{"compound": "NO/hydroxylated bixbyite Y2O3(111), bridging OH density 3.1 nm⁻²", "system": "molecular adsorption, coverage 0.52 nm⁻²", "method": "RPBE-D3//r²SCAN+rVV10", "remark": "not checked against measurements", "electronic adsorption energy ΔE_ads, exothermic negative [eV]": -0.17}
{"compound": "HI/TaSi2(10-12) (Si-terminated)", "method": "r²SCAN+rVV10//rev-vdW-DF2", "remark": "the same calculation in rev-vdW-DF2 missed its lab check", "adsorbate binding energy (negative = attractive) [eV]": -0.33}